formula & symmetry & system & method & result \\
\hline
ScInN2 & P4/mmm & -1% [100] uniaxial strain & DFT (PBEsol) & elastic strain energy 1.307 meV per atom; uniaxial stress σ (positive in tension) -3.376 GPa \\
Mo2STe3 & P-3m1 & (0001) plane strained biaxially by -0.75% & rev-vdW-DF2 & elastic strain energy 1.511 meV per atom; average in-plane stress (σxx + σyy)/2 (tensile > 0) -1.303 GPa \\